Computed values

One impact of a neutral 25 eV Ar atom on clean Al(100) surface (launched straight down at a 0 K slab, toward a spot 0.1 Å from the highest Al atom, on a line 0.10 Å from a top Al and 1.90 Å from another Al 2.1 Å below the top) was studied in RPBE on r²SCAN geometries (remark: not checked against measurements; one trajectory, not a mean), where its lasting energy change (of the relaxed slab and whatever left it, at rest, over the untouched slab and the free projectile) equals 1.20 eV.